Q: What does DFT-r2SCAN give for Sr2Ga2SiO7 (P21)?
A: The stiffness coefficient c44 is 61.2 GPa, the stiffness coefficient c55 is 40.4 GPa, the stiffness coefficient c66 is 39.4 GPa, the stiffness coefficient c15 is -0.1 GPa, the stiffness coefficient c25 is 3.2 GPa and the stiffness coefficient c35 is -2.6 GPa.

Q: What does r2SCAN+rVV10 and r2SCAN give for dialuminum tritelluride (Al2Te3) (Cc)?
A: The stiffness coefficient c44 is 17.8 GPa, the stiffness coefficient c55 is 17.1 GPa, the stiffness coefficient c66 is 21.8 GPa, the stiffness coefficient c15 is 7.0 GPa, the stiffness coefficient c25 is -7.0 GPa and the stiffness coefficient c35 is -1.6 GPa.

Q: What does r2SCAN+rVV10 and r2SCAN give for Mg3In2Se6 (R3)?
A: The stiffness coefficient c15 is -0.1 GPa.

Q: What does r2SCAN and HSE06 give for La13Gd3O24 (C2)?
A: The stiffness coefficient c11 is 185 GPa, the stiffness coefficient c12 is 98.4 GPa, the stiffness coefficient c13 is 82.8 GPa, the stiffness coefficient c22 is 170 GPa, the stiffness coefficient c23 is 99.6 GPa and the stiffness coefficient c33 is 187 GPa.

Q: What does r2SCAN and HSE06 give for Y7GdO12 (I212121)?
A: The stiffness coefficient c44 is 73.0 GPa, the stiffness coefficient c55 is 73.6 GPa and the stiffness coefficient c66 is 73.6 GPa.

Task: estimate the r2SCAN and HSE06 result for ScGd3O6 (Cmc21).
Answer: stiffness coefficient c11 229 GPa, stiffness coefficient c12 92.7 GPa, stiffness coefficient c13 83.4 GPa, stiffness coefficient c22 251 GPa, stiffness coefficient c23 69.0 GPa and stiffness coefficient c33 310 GPa

Task: estimate the DFT-r2SCAN result for LaZn2PN4 (I-42m).
Answer: stiffness coefficient c11 316 GPa, stiffness coefficient c12 122 GPa, stiffness coefficient c13 134 GPa, stiffness coefficient c33 164 GPa, stiffness coefficient c44 104 GPa and stiffness coefficient c66 94.1 GPa

Task: estimate the DFT-r2SCAN result for TaCu3TeSe2S (Cm).
Answer: stiffness coefficient c44 24.1 GPa, stiffness coefficient c55 22.5 GPa, stiffness coefficient c66 31.0 GPa, stiffness coefficient c15 1.4 GPa, stiffness coefficient c25 3.4 GPa and stiffness coefficient c35 3.7 GPa

Q: What does r2SCAN and HSE06 give for Sr3O6P (Cmc21)?
A: The stiffness coefficient c11 is 113 GPa, the stiffness coefficient c12 is 33.2 GPa, the stiffness coefficient c13 is 52.4 GPa, the stiffness coefficient c22 is 74.6 GPa, the stiffness coefficient c23 is 49.8 GPa and the stiffness coefficient c33 is 107 GPa.

Q: What does DFT-r2SCAN give for MgSrBaSi2O7 (P21)?
A: The stiffness coefficient c11 is 139 GPa, the stiffness coefficient c12 is 59.3 GPa, the stiffness coefficient c13 is 62.1 GPa, the stiffness coefficient c22 is 152 GPa, the stiffness coefficient c23 is 69.9 GPa and the stiffness coefficient c33 is 158 GPa.

Task: estimate the DFT-r2SCAN result for Ag2B2SeS3 (C2).
Answer: stiffness coefficient c46 -10.1 GPa

Q: What does DFT-r2SCAN give for kesterite ZnAg2SiSe4?
A: The stiffness coefficient c11 is 77.4 GPa, the stiffness coefficient c12 is 50.8 GPa, the stiffness coefficient c13 is 50.4 GPa, the stiffness coefficient c33 is 66.2 GPa, the stiffness coefficient c44 is 17.4 GPa and the stiffness coefficient c66 is 24.8 GPa.

Task: estimate the DFT-r2SCAN result for Pr3WO9B (P63).
Answer: stiffness coefficient c11 215 GPa, stiffness coefficient c12 94.9 GPa, stiffness coefficient c13 88.3 GPa, stiffness coefficient c33 203 GPa and stiffness coefficient c44 55.4 GPa

Q: What does DFT-r2SCAN give for VAlMg2O6 (R3)?
A: The stiffness coefficient c11 is 340 GPa, the stiffness coefficient c12 is 127 GPa, the stiffness coefficient c13 is 78.1 GPa, the stiffness coefficient c33 is 287 GPa, the stiffness coefficient c44 is 69.6 GPa and the stiffness coefficient c14 is 35.9 GPa.

Task: estimate the DFT-r2SCAN result for ZnCu2SiTe3S (Cm).
Answer: stiffness coefficient c44 40.2 GPa, stiffness coefficient c55 41.4 GPa, stiffness coefficient c66 19.5 GPa, stiffness coefficient c15 -0.8 GPa, stiffness coefficient c25 -0.1 GPa and stiffness coefficient c35 -1.0 GPa

Q: What does r2SCAN+rVV10 and r2SCAN give for AlIn7P8 (F-43m)?
A: The stiffness coefficient c11 is 104 GPa, the stiffness coefficient c12 is 58.1 GPa and the stiffness coefficient c44 is 47.6 GPa.

Q: What does r2SCAN+rVV10 and r2SCAN give for 1T-SnSeS?
A: The stiffness coefficient c11 is 123 GPa, the stiffness coefficient c12 is 33.4 GPa, the stiffness coefficient c13 is 12.1 GPa, the stiffness coefficient c33 is 28.0 GPa, the stiffness coefficient c44 is 9.1 GPa and the stiffness coefficient c14 is -0.9 GPa.

Task: estimate the r2SCAN+rVV10 and r2SCAN result for copper tungsten sulfide (Cu2WS4) (P-42m).
Answer: stiffness coefficient c11 119 GPa, stiffness coefficient c12 13.5 GPa, stiffness coefficient c13 8.4 GPa, stiffness coefficient c33 27.4 GPa, stiffness coefficient c44 9.4 GPa and stiffness coefficient c66 20.4 GPa

Task: estimate the r2SCAN+U and HSE06 result for Cr4OF11 (P2).
Answer: stiffness coefficient c11 138 GPa, stiffness coefficient c12 61.2 GPa, stiffness coefficient c13 -3.9 GPa, stiffness coefficient c22 101 GPa, stiffness coefficient c23 -27.3 GPa and stiffness coefficient c33 202 GPa

Q: What does r2SCAN and HSE06 give for MgZn2IrO6 (R3)?
A: The stiffness coefficient c11 is 285 GPa, the stiffness coefficient c12 is 141 GPa, the stiffness coefficient c13 is 113 GPa, the stiffness coefficient c33 is 234 GPa, the stiffness coefficient c44 is 69.1 GPa and the stiffness coefficient c14 is 3.6 GPa.

Q: What does r2SCAN+rVV10 and r2SCAN give for Sr3P4 (Fdd2)?
A: The stiffness coefficient c44 is 31.9 GPa, the stiffness coefficient c55 is 28.0 GPa and the stiffness coefficient c66 is 33.2 GPa.

Q: What does DFT-r2SCAN give for In2MgCu2S5 (Cm)?
A: The stiffness coefficient c11 is 114 GPa, the stiffness coefficient c12 is 39.0 GPa, the stiffness coefficient c13 is 55.5 GPa, the stiffness coefficient c22 is 117 GPa, the stiffness coefficient c23 is 57.3 GPa and the stiffness coefficient c33 is 93.8 GPa.

Q: What does DFT-r2SCAN give for BiSrO3 (R3)?
A: The stiffness coefficient c11 is 168 GPa, the stiffness coefficient c12 is 107 GPa, the stiffness coefficient c13 is 58.8 GPa, the stiffness coefficient c33 is 112 GPa, the stiffness coefficient c44 is 40.9 GPa and the stiffness coefficient c14 is -0.6 GPa.

Task: estimate the DFT-r2SCAN result for diyttrium tricarbonate (Y2(CO3)3) (I213).
Answer: stiffness coefficient c11 152 GPa, stiffness coefficient c12 28.8 GPa and stiffness coefficient c44 19.2 GPa